{"formula": "CaAuAgIn", "sg": "F-43m", "xc": "PET-OMAD-S (machine-learned potential)", "K_0 [GPa]": 69}